First-principles data

r2SCAN+rVV10 run on NaLiPaTe3 in Cmcm finished: average volume per atom = 30.8 Å³/atom
r2SCAN+rVV10 run on KH2ICl8 in P-1, #2 finished: average volume per atom = 26.0 Å³/atom